Calculated properties

Au2TlSb2 (space group C2/m), (100) surface by r2SCAN+rVV10 => specific surface energy 0.66 J m-2